DFT results

We ran r2SCAN+rVV10 on Zn₃WO₆ (zinc tungsten oxide) in Pa-3, no. 205 and found that its formation energy per atom is -1.90 eV/atom.